First-principles data

Formula  Space group  System  Functional  a_iso(⁷Li) [MHz]  ⁷Li dipolar hyperfine coupling T (A∥ = a_iso + 2T) [MHz]  Nuclear quadrupole coupling constant of lithium-7 [MHz]  Local spin population from Voronoi analysis [electrons]
beta-gallium oxide  C2/m  Al at the Ga position paired with Li at the Ga position, charge -1, spin 1/2, on the Ga site with 4 O at a mean 1.84 Å and the Ga site with 6 O at a mean 2.00 Å, about C1 symmetry, nucleus: Li with 4 O at 1.83 to 2.05 Å, part of the defect, 2.05 Å from the atom with the most spin  r2SCAN on HSE06 geometries  -3.49  2.46  -0.16  -0.004